Computed values

ZrTi2AlB (zirconium titanium aluminum boride) (P4/mmm) by MS-B86bl => volume 17.0 Å³/atom
Ti3Fe2Ni (P4/mmm) by r2SCAN+rVV10 => volume 12.8 Å³/atom
Zr6PtSb2 (zirconium platinum antimonide) (P-62m), +1.2% biaxial strain in the (11-20) plane by r2SCAN meta-GGA => volume 22.3 Å³/atom
ordered TaGe0.5Si1.5 (P4/nmm) by DFT (PBEsol) => volume 14.8 Å³/atom